{"compound": "ordered In₀.₂₅Ga₀.₇₅S", "space_group": "Cm", "method": "r2SCAN+D3(BJ)", "remark": "doubtful: it includes the strain energy of another functional's geometry", "ΔE_mix vs. P63/mmc GaS and P63/mmc InS [meV per atom]": 21.29}